{"compound": "PdIrSe4", "space_group": "P2/m, no. 10", "method": "r2SCAN+rVV10", "plasma frequency [eV]": 3.49, "root-mean-square Fermi velocity [×10⁵ m/s]": 5.77, "interconnect figure of merit ρλ [×10⁻¹⁶ Ω m²]": 24.7, "plasma frequency along the direction where it is lowest [eV]": 2.52, "largest principal plasma frequency [eV]": 4.28, "ρλ along the most favorable axis [×10⁻¹⁶ Ω m²]": 18.6}
{"compound": "Ti4TaMn", "space_group": "C2/m", "method": "DFT-r2SCAN", "C44 [GPa]": 51.0, "C55 [GPa]": 64.1, "C66 [GPa]": 74.8, "C15 [GPa]": 9.2, "C25 [GPa]": -5.6, "C35 [GPa]": -1.3}
{"compound": "Ti4ON", "space_group": "I4_1md, no. 109", "method": "DFT-r2SCAN", "Re(ε) at 633 nm": 2.8, "imaginary permittivity ε″ at 633 nm": 21}
{"compound": "La2SeF4", "space_group": "R-3m, no. 166", "method": "DFT-r2SCAN", "K0 [GPa]": 99}
{"compound": "HoAgPb", "space_group": "P6_3mc, no. 186", "method": "DFT-r2SCAN", "reflectivity at 450 nm [%]": 50, "reflectivity at 550 nm [%]": 56, "reflectivity at 633 nm [%]": 58, "reflectivity at 650 nm [%]": 58}
{"compound": "NaEuPS4", "space_group": "P21/m", "method": "DFT-r2SCAN", "effective hole mass parallel to b [m_0]": 27}
{"compound": "PuP2H8Cl6", "space_group": "Fm-3m, no. 225", "method": "r2SCAN+rVV10", "chlorine electric field gradient (EFG) asymmetry parameter": 0.00, "Cl NQCC (absolute value) [MHz]": 9.36, "highest zero-field quadrupole resonance frequency of the Cl nuclei [MHz]": 4.68}
{"compound": "LaAg3", "space_group": "Pmmn, no. 59", "method": "DFT-r2SCAN", "imaginary part of the interband dielectric function at 3 eV": 5.6, "imaginary part of the interband dielectric function at 5 eV": 7.5}